Computed values

[RPBE-D3//r²SCAN+rVV10] α-cristobalite SiO2(101) (4.9 single silanols per nm²) with adsorbed TaCl5, adsorbed as the whole molecule, 0.61 per square nanometre (remark: the same calculation in r2SCAN+rVV10 missed its lab check): electronic adsorption energy ΔE_ads, exothermic negative = -0.84 eV
[RPA+rSE@PBEsol//r²SCAN+rVV10] AlMe2Cl adsorbed on hydroxylated monoclinic HfO2(001), with 7.6 bridging OH per nm², coverage 0.95 per nm², intact (remark: not checked against measurements; counts from the monomer, though the vapour can be largely dimers): electronic adsorption energy ΔE_ads, exothermic negative = -2.20 eV
[HSE06-D3//r²SCAN+rVV10] Si(100)-(2×1) with one OH and one H on each dimer (OH all on the same side of the row) and adsorbed HfF4, adsorbed as the whole molecule, 0.85 per square nanometre (remark: not checked against measurements): electronic adsorption energy ΔE_ads, exothermic negative = -1.50 eV